[DFT (PBEsol)] clean Si(111)-2×2 with adatoms, band of the Si-Si stretch of SiH2 bonded to Cl and Si (mixed with the motion of the slab's own bonds; one mode per cell) at the reacting site after the step SiH2Cl2(g) → SiH2Cl* + Cl* (at an adatom and the nearest rest atom (bare Si and bare Si)), cell covering 1.5 square nanometres (remark: not checked against measurements; the product may have lower forms; rough, from few k-points): infrared intensity per cell, sum of the two in-plane polarizations = 8.7 km/mol
[r2SCAN+rVV10] α-cristobalite SiO2(101) slab bearing 4.9 single silanols (≡Si-OH) per square nanometer of surface, band of the Hf-O stretch of OH bonded to Hf (mixed with the bend of OH bonded to Hf; the 2nd highest in wavenumber of 3 such; one mode per cell) at the reacting site before the step Hf-O-H* + HfCl4 → Hf-O-HfCl3* + HCl (earlier: HfCl4 binds at O-H and loses Cl as HCl, then H2O replaces the grafted group's Cl with OH, releasing HCl (three times)), cell covering 1.6 square nanometres (remark: not checked against measurements; less sure, as it couples to atoms that were held): out-of-plane IR intensity per cell = 0.9 km/mol
[DFT (PBEsol)] β-Si3N4(0001) with 6.0 NH2 and 6.0 NH per nm², band of the antisymmetric Si-N stretch of N bonded to two C and Si (one mode per cell) at the reacting site after the step N-H* + SiMe2(NMe2)2 → N-SiMe(NMe2)2* + CH4, 1.5 nm² cell (remark: not checked against measurements; the product may have lower forms; rough, from few k-points): infrared intensity per cell, sum of the two in-plane polarizations = 0.7 km/mol